Computed values

Compound	Symmetry	System	Theory	Remark	Result
Mg4Se3S	R3m	Rh on Mg's site	the study of a defect in HSE06 (with r²SCAN+rVV10's lattice and size correction)	-	donor level below the CBM (HSE06) 2.93 eV; acceptor transition level of the defect above the valence band maximum (HSE06) 2.70 eV; min(ET − EV, EC − ET) for the deepest defect level in HSE06 0.99 eV
Hf2ZrN4	Pnma	-	r2SCAN	-	total magnetic moment per atom 0.00 Bohr magnetons per atom
chalcopyrite CuAlTe2	-	-	r²SCAN+rVV10	-	total magnetic moment per atom 0.00 Bohr magnetons per atom
Tl3BiTe	P21/m	(101) surface	the study of adsorption in HSE06+D4 (starting from r²SCAN's structures)	at this coverage	adsorption energy ΔE_H calculated with HSE06+D4 0.63 eV
AgCuGa2O4	P-6m2, hexagonal	-	the study of doping limits (r²SCAN, against HSE06's band edges)	-	n-type Fermi-level limit below EC 0.22 eV; lowest Fermi level attainable by p-type doping, referenced to the VBM -0.79 eV; doping limit (lesser of n-type and p-type) -0.79 eV
Mg3NiO4	Pm-3m, cubic	(100) face	r²SCAN+U	-	H adsorption energy at an anion site 1.15 eV
DyMn2Si2	I4/mmm, tetragonal	(103) face	r2SCAN	-	surface formation energy 1.57 J/m^2
LiAg11V12F72	C2/m, monoclinic	-	r2SCAN	-	total magnetic moment per atom 0.00 Bohr magnetons per atom
TiWRe2	Fm-3m, cubic	-	r²SCAN+rVV10	-	E_f -0.40 eV atom⁻¹
CdGa4Sb4S	R3m, rhombohedral	H(i)	r²SCAN+rVV10, against HSE06's band edges	-	deepest defect level measured from the nearest band edge 0.27 eV; depth of the donor charge transition level from the CBM 0.50 eV; energy of the defect's acceptor level (E_VBM = 0) 0.27 eV; formation energy of H_i⁺ at the VBM 1.58 eV
LaNi4Si	Cmmm	(041) surface, no spin	r2SCAN	-	surface formation energy 1.63 J/m^2
KPdSn2	Cmcm, orthorhombic	-	r2SCAN	-	K0 31 GPa
KMgSb	P4/nmm, tetragonal	-	G0W0 from r²SCAN	-	computed QP gap at the G0W0 level 2.46 eV
TmIr2	Fd-3m	(211) surface	r2SCAN	-	surface formation energy 2.25 J/m^2
CsCl-type MgAu	-	(221) face	r2SCAN	-	E_vac − EF 3.91 eV
Cu2CdSnS4	I-4, tetragonal	-	r2SCAN	-	E_f -0.53 eV atom⁻¹